Simulation summary

With r²SCAN, we obtain for Ag2CdSiS4 in Pmn2_1 a wavenumber of the most intense Raman band of 393 1/cm, an area percentage of the strongest Raman peak of 22, a Raman scattering efficiency of the most intense mode of 500 ×10⁻⁹ per cm per sr, a total Raman efficiency S_tot of 2300 ×10⁻⁹ per cm per sr and an average high-frequency dielectric constant ε_∞ of 5.77.
With r²SCAN with spin–orbit coupling, we obtain for Ba6Te5Se in C2/m a n_i at 900 K of 2e+15 per cm³.
With HSE06 with spin–orbit coupling, we obtain for holes in the valence band of LaInWO6 in P-31c (remark: The holes are so heavy that they may hop rather than move in bands, which the calculation assumes) a Seebeck coefficient at 300 K and a carrier concentration of 1e+18 cm⁻³ of 755 μV K⁻¹, a Seebeck coefficient at 300 K and a carrier concentration of 1e+19 cm⁻³ of 556 μV K⁻¹, a Seebeck coefficient at 300 K and a carrier concentration of 1e+20 cm⁻³ of 359 μV K⁻¹ and a Seebeck coefficient at 300 K and a carrier concentration of 1e+21 cm⁻³ of 171 μV K⁻¹.
Calculations on In2TiO5 in Pnma with r²SCAN yield a specific heat c at T = 300 K of 0.439 J/g·K.